| Crystal | System | Theory | Remark | ⁵⁷Fe isotropic HFC constant [MHz] | Iron-57 axial hyperfine constant (A∥ − A_iso)/2 [MHz] |
|---|---|---|---|---|---|
| zircon-type hafnium(IV) silicate | iron incorporated on the hafnium sublattice (FeHf), charge -2, spin 2, about D2d symmetry, nucleus: Fe with 8 O at 2.16 to 2.39 Å, part of the defect and with the most spin | r2SCAN on HSE06 geometries | transition-metal guests' couplings missed their lab check; the orbital term is left out, and may be large | -19.4 | 5.44 |